Within HSE06, a missing As atom in AlAs is found to have an emission width at 300 K (hole capture at charge 0) of 0.36 eV.
Y2FeB (R3m, No. 160) was studied in r²SCAN+rVV10, where its exfoliation energy equals 104.0 meV/Å², its exfoliation energy equals 299 meV/atom, its layer states at Fermi level equals 0.30 per eV per atom, its layer work function equals 3.59 eV and its layer net moment equals 0.55 μB per formula unit.